Computed values

## Si_Mo substitutional defect in amorphous Mo2C, unweighted average over sites
r2SCAN results
remark: not checked against measurements; a learned potential made the glass; some hops differ from the host atom's; only 2 sites gave a value; sites were chosen for an easy hop of the host's atom
activation energy of the vacancy hop relative to that of Mo itself (difference in barriers minus vacancy binding): -0.57 eV